Calculated properties

Cd4TeSe3 (space group P-43m) | PBE+D3(BJ) (remark: doubtful: it includes the strain energy of another functional's geometry) | energy of mixing ΔE_mix (reference states: CdTe and CdSe, both in space group F-43m): 9.743 meV/atom